Ca4Zn3Sn in R-3m, substitutional Au impurity at the Zn site (8-fold site), 1 in every 12 substituted; BLYP; density of states within about 0.4 eV of the Fermi level: 0.602 states/eV per atom
Mg2MnGaN4 (010) surface in Pmn21, 11.4 Å thick layer; HSE06; mean distance to the nearest neighbour: 1.851 Å; distance between the film's outermost nuclei: 9.326 Å; shortest distance between two atoms: 1.734 Å
Na2MnH6 in Fm-3m; LDA (VWN); net moment: 0.33 μB/atom
CaMg5Y4 in P4/mmm, neutral Y antisite on the Mg site (site 2 of 3), pure-element reservoirs, 40-atom supercell; MACE-MPA-0 (machine-learned potential); defect formation energy: 0.72 eV